Calculated properties

| crystal | system | theory | remark | ¹⁷O C_Q [MHz] | quadrupolar asymmetry |
|---|---|---|---|---|---|
| amorphous indium gallium zinc oxide with an atomic ratio of In:Ga:Zn = 5:1:3 | O atom (bonded to 2 In and 2 Zn; 3.65 Å from the defect) at an O vacancy holding one H (charge -1; as H on metal; the missing O was bonded to 1 Ga and 2 Zn; nearest metals In at 1.6 Å, In at 1.8 Å, Zn at 1.9 Å, Zn at 3.5 Å and In at 3.6 Å) | r2SCAN meta-GGA | such values missed their lab check; a learned potential made the glass; it may ionize in a larger cell; metals trap two of the electrons, and in HSE06 such forms are almost never as stable as charge +1 | 0.83 | 0.58 |